First-principles data

Q: What does DFT (PBEsol) give for S_O in WNa₃O₄Cl (space group P4/nmm) (1 in 16) (remark: doubtful: the cell isn't fully relaxed)?
A: The substitutional energy is 2.75 eV.

Q: What does HSE06 hybrid DFT give for Ag_Sr[0] (next to 3 Ag) in Ag₂Pd₂Sr₇ (space group Imm2) (33-atom cell, from the pure elements) (remark: doubtful: it includes the strain energy of another functional's geometry)?
A: The defect formation energy is 0.46 eV.

Q: What does r2SCAN meta-GGA give for Cr₁₇SiAl₉ (space group I4mm)?
A: The D(E) averaged from about 0.4 eV below to about 0.4 eV above EF is 0.708 states/eV per atom.

Task: estimate the DFT-LDA result for a (112̄0)-oriented ZnLaAsN surface (space group P6₃mc) (8.0 Å film).
Answer: D(E) averaged from about 0.2 eV below to about 0.2 eV above EF 0.688 states/eV per atom

Q: What does HSE06+D3(BJ) give for a sheet of HfZr2S3Se3 (space group Cm) (2 layers) (remark: doubtful)?
A: The ionization energy is 6.31 eV.

Q: What does HISS give for a (112̄0)-oriented AlInAsSb surface (space group R3m) (6.5 Å film) (remark: doubtful: it includes the strain energy of another functional's geometry)?
A: The surface energy is 0.62 J/m².

Q: What does EAM (force field) give for AgAu₄Pt (space group Cmc2₁)?
A: The volume per atom is 16.6 Å³/atom.

Q: What does r2SCAN meta-GGA give for a (110)-oriented WNbTa₂C₄ surface (space group P4mm) (6.6 Å film)?
A: The surface energy is 1.55 J/m².